SrV2O6 (C2/m), K(Sr) defect, 1 in every 6 substituted | r²SCAN | substitutional energy: 5.27 eV
CaTlTeI, Se(I) defect in a sheet, 1 in every 9 substituted | r²SCAN+D3(BJ) | substitutional energy: 2.06 eV
InGa4BAs6 (P-4m2), Pb(In) defect, 1 in every 4 substituted | r²SCAN | substitutional energy: 1.60 eV
SrPtGa (P-6m2), Cd(Ga) defect, 1 in every 8 substituted | r²SCAN (remark: doubtful) | substitutional energy: 0.65 eV
PdIn (Pm-3m), As(In) defect, 1 in every 16 substituted | PBEsol (remark: doubtful) | substitutional energy: 0.65 eV
Ag2Al (P2/m), Hg(Ag) defect (next to 10 Ag and 2 Al), 1 in every 16 substituted | PBEsol | substitutional energy: 0.30 eV
Mo3VS6Se2 (Imm2), As(Se) defect, 1 in every 4 substituted | rVV10 | substitutional energy: 1.43 eV
Nb3Ir4Zn (P4/mmm), Rh(Ir) defect (next to 4 Ir and 8 Nb), 1 in every 16 substituted | r²SCAN | substitutional energy: 0.21 eV